Calculations on Ti6W5Ru in Immm with MGGAC yield a density of states within about 0.4 eV of the Fermi level of 1.233 states/eV per atom.
With HSE06 hybrid DFT, we obtain for SnMg7S6Se2 in P3m1 a computed smallest direct gap of 2.065 eV and a hole mass (harmonic mean over directions) of 3.563 m_e.
With DFT-LDA, we obtain for NbWSe4 in Cm (at the lattice parameters of NbWS4) a density of states within about 0.2 eV of the Fermi level of 0.488 states/eV per atom.
With PET-OMAD-S (machine-learned potential), we obtain for TaSn in P6_3/mmc a volume of 27 Å³/atom.